DFT results

- MgZn3S2Se2 (P3m1): HSE06@PBE theoretical width of the largest electronic gap close to EF 2.572 eV, theoretical highest occupied to lowest unoccupied eigenvalue gap 2.572 eV
- ZrSn3S8 (P2/m), sheet, 1 layer: HSE06@PBE theoretical bandgap 1.8 eV